Computed values

r²SCAN run on NiPt intermetallic in P-6m2, No. 187 finished: nearest-neighbour Ni–Pt distance = 2.61 Å
r²SCAN run on La2Ru3RhSi4 in P-4m2 finished: nearest-neighbour Ru–Si distance = 2.37 Å, nearest-neighbour Rh–Si distance = 2.39 Å, nearest-neighbour La–Ru distance = 3.25 Å
r²SCAN run on RaMgSi in P4/nmm finished: nearest-neighbour Mg–Si distance = 2.83 Å, nearest-neighbour Ra–Si distance = 3.53 Å
r²SCAN run on NbCuSi in I4/mmm finished: nearest-neighbour Cu–Si distance = 2.41 Å, nearest-neighbour Nb–Si distance = 2.60 Å
r²SCAN+rVV10 run on lithium indium neptunium bromide (LiInNpBr6) in P-31c, No. 163 finished: nearest-neighbour Li–Br distance = 2.74 Å, nearest-neighbour Np–Br distance = 2.77 Å, nearest-neighbour In–Br distance = 3.17 Å
r²SCAN run on strontium titanium nickel phosphide (SrTiNiP2) in I-4m2, No. 119 finished: nearest-neighbour Ni–P distance = 2.37 Å, nearest-neighbour Ti–P distance = 2.37 Å, nearest-neighbour Sr–P distance = 3.26 Å
r²SCAN run on BaEuZn2O2Se2 in P3m1, No. 156 finished: nearest-neighbour Zn–O distance = 1.90 Å, nearest-neighbour Eu–O distance = 2.43 Å, nearest-neighbour Ba–O distance = 2.51 Å, nearest-neighbour Zn–Se distance = 2.51 Å
r²SCAN+U+rVV10 run on cesium sodium manganese bromide (CsNaMnBr4) in P21/m, No. 11 finished: nearest-neighbour Mn–Br distance = 2.47 Å, nearest-neighbour Na–Br distance = 2.86 Å, nearest-neighbour Cs–Br distance = 3.48 Å